DFT results

O2 on clean Ru(10-10) (coverage 1.09 per nm², reacted: split into 2 × O (on Ru), 1 O-O bond opened) was studied in vdW-DF2 (remark: the same calculation in r2SCAN+rVV10 missed its lab check; other products may be lower), where its energy of reactive adsorption from the gas phase, negative for exothermic adsorption equals -5.49 eV.
The band of the rock of CH3 bonded to Si (the highest in wavenumber of 3 such; 3 modes per cell) at the reacting site before the step O-SiMe3* + ZnEt2 → O-ZnEt* + SiMe3Et (earlier: SiMe3(NMe2) binds at O-H and loses NMe2 as HNMe2) on α-cristobalite SiO2(101) slab bearing 4.9 single silanols (≡Si-OH) per square nanometer of surface (1.6 nm² cell) was studied in GGA-PBEsol (remark: not checked against measurements), where its infrared intensity I_⊥ (per cell, field perpendicular to the surface plane) equals 48 km/mol.
Ru on Ti's site in tetragonal SrTiO3 (I4/mcm) (net spin 2 μB at charge 0 and 1 μB at charge -1) was studied in r²SCAN (remark: depends on the cell's size; may include a distortion of the host itself), where its mass-weighted displacement ΔQ between charge states 0 and -1 equals 1.59 amu^½ Å and its largest atomic displacement between the 0 and -1 charge states equals 0.08 Å.
A substitutional Er impurity at the Si site in 4H-SiC (4H polytype, quasi-cubic (k) Si site, charge +1, 2 unpaired electrons, no free-carrier scattering, 1e20 defects/cm³) was studied in r2SCAN + T-matrix and Boltzmann transport (remark: this method missed its lab check on dopants that give free carriers; the defect's scattering is probably a little low; leaves out scattering by the defect's spin or reorientation; rough, as its electronic state depends on the k-points; sensitive to a small gap between the defect's levels), where its average rate of phonon scattering by defects at 2 THz from bond-stiffness changes alone equals 0.90 ns⁻¹, its average rate of phonon scattering by defects at 3 THz from bond-stiffness changes alone equals 5.9 ns⁻¹, its average rate of phonon scattering by defects at 4 THz from bond-stiffness changes alone equals 35 ns⁻¹, its average rate of phonon scattering by defects at 6 THz from bond-stiffness changes alone equals 260 ns⁻¹, its average rate of phonon scattering by defects at 8 THz from bond-stiffness changes alone equals 110 ns⁻¹ and its average rate of phonon scattering by defects at 12 THz from bond-stiffness changes alone equals 90 ns⁻¹.
S-doped BP (F-43m, 3.12% of P sites substituted, 1.3×10²¹ cm⁻³) (periodic array of neutral dopants, at the undoped r2SCAN lattice, no spin-orbit coupling) was studied in TASK on r2SCAN geometries (remark: not checked against measurements), where its band velocity at the Fermi surface normalized to the undoped band's (corrected for the dopant array's band folding) equals 0.96, its band-unfolding weight on the Fermi surface equals 91 %, its projection of the band onto S atoms at the Fermi surface equals 5.1 % and its band weight on replaced host atom (undoped, at FS) equals 1.9 %.
An O atom (bonded to 2 In and 1 Zn; to 3 In and 1 Zn without the defect; 3.76 Å from the defect) at interstitial H (charge -1; as a hydroxyl; nearest metals In at 2.6 Å, In at 2.6 Å, Ga at 2.7 Å, Ga at 2.8 Å and Ga at 3.0 Å) in amorphous In-Ga-Zn-O (In:Ga:Zn = 1:2:1) was studied in r²SCAN (remark: such values missed their lab check; a learned potential made the glass; metals trap two of the electrons, and in HSE06 such forms are almost never as stable as charge +1; includes a lasting rearrangement of the glass), where its C_Q(¹⁷O) equals 5.45 MHz and its asymmetry parameter of the nuclear quadrupole interaction equals 0.33.
Within PBEsol ΔSCF on r2SCAN+rVV10 geometries, a surface Al atom (bonded to 3 N, and to As of the adsorbate; level with the adsorbate-free surface's top heavy atom; one of 2 alike) beside reacted AsH3 (split into AsH2 (on Al) and H (on N)) on bare, unpassivated (10-10) AlN (coverage 1.08 per nm²) (remark: its lab check passed, but had no case like this; other products may be lower) is found to have an Al 2p3/2 CLS relative to the substrate component of 0.22 eV.
An added O atom (bonded to 2 Si at 1.63 Å with an angle of 148°; 0.6 Å into the Si from the interface) at a regular Si-Si bond with added O (charge 0; 0.9 Å into the Si from the interface) in a stack of Si4O5N2 on (001) silicon was studied in HSE06 ΔSCF (remark: atoms' shifts narrowly missed their lab check; one small model of the interface; includes this model's interface dipole), where its ΔE_B(O 1s) referenced to the average line position inside the a-Si4O5N2 layer without the defect equals -1.12 eV.